First-principles data

Within Boltzmann equation in r²SCAN, LiNbO3-type InFeO3 [R3c, rhombohedral] (temperature: 300) (remark: without scattering by spins) is found to have a mean lattice thermal conductivity in r2SCAN at 300 K of 10.91 W/(m K), a lattice thermal conductivity in its worst direction at 300 K by the Boltzmann equation in r2SCAN of 10.73 W/(m K) and a ratio of the best direction's lattice thermal conductivity to the worst's at 300 K by the Boltzmann equation in r2SCAN of 1.03.